Compound; Space group; Case; experiment; Theory; Remark; Result
Sc2BiSe; P63/mmc; (11-28) surface; -; r2SCAN+rVV10; -; workfunction 3.55 eV
titanium gallium boride Ti5Ga3B; #193; (10-10) surface plane; -; r²SCAN; -; specific surface energy 1.98 J m-2
Cu4Te5S; #59; -; -; r²SCAN; -; net magnetization 0.00 μB per atom
magnesium niobium oxide Mg3Nb6O11; #164; -; -; r2SCAN+U; -; "shear modulus G 95 GPa; Young modulus 246 GPa"
Mg-Ag-Cd compound MgAg2Cd; #225; -; -; r²SCAN; -; formation energy from the elements -0.16 eV per atom
TiVGeC; #164; -; -; r²SCAN; -; volume 12.5 A^3/atom
Ta-Ga compound TaGa2; #63; (021) surface plane; -; r²SCAN; -; workfunction 4.28 eV
yttrium bismuth tin oxide YBiSn2O7; #74; -; -; HSE06; -; computed energy gap 4.19 eV
Cu2MgSiSeS3; #8; -; -; r2SCAN+rVV10; -; net magnetization 0.00 μB per atom
Tb-Bi compound TbBi; #221; (210) surface plane; -; r2SCAN+rVV10; perhaps lowered by a distortion; specific surface energy 0.71 J m-2
sodium calcium bismuth fluoride NaCaBiF6; #143; wavelength: 355, thickness: 2000, diameter: 80, bias: 5, gap: HSE06, bands: semilocal, hole mobility: 0.5; -; a photodiode's simulation (drift-diffusion from r2SCAN and HSE06, with an input set by hand); "with an input set by hand; for evenly absorbed light, since the calculation absorbs none"; "PD bandwidth 0.08 GHz; saturation current density J_sat 53.7 A/cm²"
Ba-Pd-Sn compound BaPd2Sn; #62; (110) surface plane; -; r²SCAN; -; specific surface energy 0.79 J m-2
smithsonite (ZnCO3); R-3c; -; formation enthalpy = -192.9 kcal/mol, or -1.673 eV/atom (298 K); optB86b-vdW; -; formation energy from the elements -1.54 eV per atom
Sc-Mg-Ir compound Sc6MgIr5; #71; (101) surface plane; -; r²SCAN; -; specific surface energy 1.70 J m-2
Ag2ZnSiTe4 (102) surface; #121; -; -; r2SCAN+rVV10; -; specific surface energy 0.40 J m-2
I-Cu2WS4; I-42m; -; -; PBEsol, with HSE06's band energies; -; "relative contribution of acoustic phonons to the resistivity for conduction electrons, to the nearest 5 per cent 40 %; electron momentum relaxation time 46 fs; best-axis electron mobility from a full-matrix-element calculation 59 cm2/V·s; absolute value of the Seebeck coefficient S at n = 10¹⁸ cm⁻³ (n-type, same model) 530 uV/K; electron density-of-states effective mass (HSE06) 2.16 m0; in-plane electron mobility (ab plane) 59 cm2/V·s"